DFT results

When a neutral vacant Be site (site 1 of 2) in CdBeMg2S4 in R3m, #160 (64-atom host supercell) is calculated with r2SCAN meta-GGA, the M_tot per cell is 2 μ_B and the largest atomic spin magnetic moment is 0.372 μ_B.
When a N-for-O substitution (site 1 of 6) in Hg2CdSeO6 in P-1, #2 (sublattice concentration 1/24) is calculated with r2SCAN meta-GGA, the M_tot per cell is 1 μ_B and the largest atomic spin magnetic moment is 0.605 μ_B.
We ran LDA+U on an Y-for-Sr substitution in Ruddlesden-Popper TiSr2O4 (sublattice concentration 1/10) (remark: doubtful) and found that its M_tot per cell is 0.111 μ_B and its largest atomic spin magnetic moment is 0.023 μ_B.
We ran GAM on Mo2CrS2Se4 in P3m1 (remark: doubtful: the moment doesn't fit the electron count, so bands are partly filled on this k-mesh) and found that its M_tot per cell is 8.126 μ_B and its largest atomic spin magnetic moment is 2.694 μ_B.